Computed values

orthorhombic rhenium dioxide / DFT-PBE / shear modulus of elasticity 156 GPa / Young modulus 393 GPa
tetragonal Ca1 Fe3 P3 Ti1 in No. 129 / r2SCAN+rVV10 / enthalpy of formation -0.79 eV per atom